With HSE06, we obtain for Ag3SbBr2Cl6 in No. 12 a computed direct gap Eg^dir of 1.19 eV, a computed Eg^SOC of 1.13 eV and a computed direct band gap with SOC of 1.18 eV.
With r2SCAN, we obtain for SnCuY2 in No. 38 a width of the photon-energy range with hyperbolic dispersion of 0.00 eV and a mean ε2 over 800–2500 nm (interband only, no Drude term) of 24.
With r2SCAN, we obtain for GaFe6Ge in No. 123 a bulk modulus K of 160 GPa.
With r2SCAN, we obtain for BaZr(AsO4)2 in P-3 an E_form of -2.38 eV atom⁻¹.
With r2SCAN, we obtain for HfSc3Li3S8 in No. 166 a per-atom electron population of the occupied Sc(3d) states of 1.6, a per-atom electron population of the occupied Hf(5d) states of 2.6, a per-atom electron population of the occupied S(3p) states of 4.9 and an occupied S 3p band centre relative to the VBM of -2.16 eV.
Calculations on RhCa4 in No. 141 with r2SCAN yield a second-order elastic constant C11 of 55.3 GPa, a second-order elastic constant C12 of 14.4 GPa, a second-order elastic constant C13 of 17.4 GPa, a second-order elastic constant C33 of 35.3 GPa, a second-order elastic constant C44 of 16.7 GPa and a second-order elastic constant C66 of 15.4 GPa.
With r2SCAN+U, we obtain for IrFeY2O7 in No. 74 an average partial charge on yttrium by Bader partitioning of 2.26 e, an average partial charge on iron by Bader partitioning of 1.96 e, an average partial charge on iridium by Bader partitioning of 2.06 e and an average partial charge on oxygen by Bader partitioning of -1.22 e.
Calculations on BiPd8Sb2 in No. 2 with r2SCAN yield a per-atom electron population of the occupied Pd(4d) states of 9.4, a band center ε_4d − EF of occupied Pd states of -2.89 eV, a per-atom electron population of the occupied Bi(6s) states of 1.7, a band center ε_6s − EF of occupied Bi states of -11.33 eV, a per-atom electron population of the occupied Bi(6p) states of 3.1 and a band center ε_6p − EF of occupied Bi states of -3.93 eV.
Calculations on Cu2ScY in No. 123 with r2SCAN yield a copper electric field gradient (Vzz) of -1.33 ×10²¹ V/m², a Cu-site field-gradient asymmetry parameter of 0.00, an unsigned quadrupole coupling constant (QCC) of Cu of 7.08 MHz and a highest zero-field quadrupole resonance frequency of the Cu nuclei of 3.54 MHz.
With r2SCAN, we obtain for SnZr4Sb7 in No. 6 a NN Sn–Sb separation of 2.91 Å, a nearest-neighbour Sb–Sb distance of 2.94 Å, a NN Zr–Sb separation of 2.94 Å and a NN Zr–Sn separation of 2.97 Å.
Calculations on HfFePtAl in F-43m with r2SCAN yield a wavelength at the reflectance minimum of 580 nm and a reflectivity at the bottom of the spectral dip of 41 %.
With r2SCAN, we obtain for IrWP in No. 62 an average partial charge on tungsten by Bader partitioning of 0.96 e, an average partial charge on iridium by Bader partitioning of -0.66 e and an average partial charge on phosphorus by Bader partitioning of -0.31 e.
Calculations on hexagonal erbium disilicide with r2SCAN yield a Fermi-level density of states of 0.60 per eV per atom.
With r2SCAN, we obtain for LaSc2Pd2 in I4/mmm a nearest-neighbour Pd–Pd distance of 2.72 Å, a NN Sc–Pd separation of 2.72 Å and a NN La–Pd separation of 3.43 Å.
Calculations on URaO4 in No. 57 with r2SCAN yield an energy above the convex hull of 0.0 meV atom⁻¹, an E_coh per atom of 6.44 eV atom⁻¹, a density of 8.63 g/cm³ and a heat of formation with spin-orbit effects included of -3.429 eV atom⁻¹.
With r2SCAN, we obtain for Al2Mg2La in No. 139 a lanthanum electric field gradient (Vzz) of 7.77 ×10²¹ V/m², a La-site field-gradient asymmetry parameter of 0.00, an unsigned quadrupole coupling constant (QCC) of La of 38.7 MHz, a highest zero-field quadrupole resonance frequency of the La nuclei of 8.29 MHz, a magnesium electric field gradient (Vzz) of -0.80 ×10²¹ V/m² and a Mg-site field-gradient asymmetry parameter of 0.00.